Calculated properties

According to HSE06 hybrid DFT, C on P's site next to P on In's site in zinc-blende InP in F-43m (charge 0, spin 1/2, about Cs symmetry, nucleus: P with 3 In at 2.56 to 2.58 Å and 1 P at 2.60 Å, with the most spin) (remark: the isotropic part lacks core polarization) has an isotropic ³¹P hyperfine coupling a of 800 MHz and an axial ³¹P hyperfine coupling b (A∥ = a + 2b) of 66.1 MHz.
At the DD-PBE0 on HSE06 geometries level, a Ga-on-P antisite in zinc blende GaP in F-43m, #216 (charge 0, spin 1, about C3v symmetry, nucleus: P with 4 Ga at 2.36 to 2.37 Å, 3.86 Å from the atom with the most spin, mean of 6 alike) (remark: the ground state is unsure; the isotropic part lacks core polarization) shows an isotropic ³¹P hyperfine coupling a of 31.0 MHz and an axial ³¹P hyperfine coupling b (A∥ = a + 2b) of 11.8 MHz.
At the PBEsol on HSE06 geometries level, P on N's site next to interstitial Be in wurtzite GaN in P63mc (charge +1, spin 1/2, about Cs symmetry, nucleus: P with 1 Be at 2.09 Å and 4 Ga at 2.24 to 2.26 Å, part of the defect, 2.09 Å from the atom with the most spin) (remark: this charge is never the stable one; the isotropic part lacks core polarization; in a test radical the isotropic part was over 25% off the all-electron value) shows an isotropic ³¹P hyperfine coupling a of 73.0 MHz and an axial ³¹P hyperfine coupling b (A∥ = a + 2b) of 4.37 MHz.